Computed values

[r²SCAN] LuScTi2O7 (C2/c): density = 4.701 g cm⁻³, mean nearest-neighbor separation = 1.888 angstrom, cell length a = 11.21 angstrom, cell length b = 9.090 angstrom, unit-cell parameter c = 6.486 angstrom, angle β between the conventional lattice vectors a and c = 114.0 deg
[PBE] MoSi6Ta2 (C222, No. 21): density = 8.054 g cm⁻³, mean nearest-neighbor separation = 2.567 angstrom, cell length a = 4.734 angstrom, cell length b = 8.300 angstrom, unit-cell parameter c = 6.573 angstrom, average Mo-site bond length (10 nearest neighbors) = 2.681 angstrom
[PBEsol] CoFe2Mn2Ni3 (P4mm, No. 99) (remark: doubtful): DOS within ~0.2 eV of EF = 1.201 states/eV per atom, spin polarisation of the electronic states near the Fermi level = 23.93 %
[rVV10] ordered W0.5Mo0.5O3 (P21/m, No. 11), -1% equibiaxial strain in (001): electron effective mass m* = 0.51 m_0
[PET-OMat-S (machine-learned potential)] CoFe2Rh (P4/mmm, No. 123), shear strain of +3.38% between the [100] and [001] directions: strain energy = 4.766 meV per atom, tangential stress = 3.611 GPa
[PBEsol] pyrochlore Mn2O7Y2, magnetic moments reversed on every other (001) plane: density = 5.556 g cm⁻³, mean nearest-neighbor separation = 1.965 angstrom
[MS2] PbS2Sn (R-3m, No. 166): mean atomic volume = 25.2 Å^3/atom
[LDA] wurtzite AlAs (P63mc): formation energy = -0.47 eV atom⁻¹ [experiment: AlAs (F-43m): formation enthalpy = -116.32 kJ/mol (298.15 K)]
[r²SCAN] K2Ni4Zn2O7 (P42/mnm): largest local spin magnetic moment μ_spin = 1.630 μB
[HSE06@PBE] CdS3Zn2 (P3m1, No. 156): calculated band gap = 2.38 eV
[LDA] PbSi4C3Ge2 (P3m1) (remark: doubtful: it includes the strain energy of another functional's geometry): formation energy = 0.13 eV atom⁻¹
[PBE] Ag2BiNaTe4 (I-42m, No. 121): mean atomic volume = 37.6 Å^3/atom
[PBEsol] CsCl-type SiRu (Pm-3m), -0.8% biaxial strain in the (001) plane: mean atomic volume = 12.2 Å^3/atom
[PET-OMat-S (machine-learned potential)] InN8Sc4Y3 (Pmmm, No. 47): formation energy = -1.55 eV atom⁻¹
[PET-MAD-S 1.6 (machine-learned potential)] Se4Y3, two-dimensional crystal: formation energy = -2.08 eV atom⁻¹
[PBEsol] FePd (Pm-3m, No. 221) (remark: not the ground state; without LO-TO splitting): ω_max(Γ) = 181 cm-1